We ran r²SCAN on Zn4Ca3P2 (P-62m, No. 189) and found that its PDOS(EF) of calcium 3d orbitals per eV per atom of Ca is 0.13, its PDOS(EF) of zinc 3d orbitals per eV per atom of Zn is 0.005 and its PDOS(EF) of phosphorus 3p orbitals per eV per atom of P is 0.063.
We ran r²SCAN on CoMnZrHf (F-43m, No. 216) and found that its reflectance at a wavelength of 450 nm is 51 %, its reflectance at a wavelength of 550 nm is 51 %, its reflectance at a wavelength of 633 nm is 50 % and its reflectance at a wavelength of 650 nm is 50 %.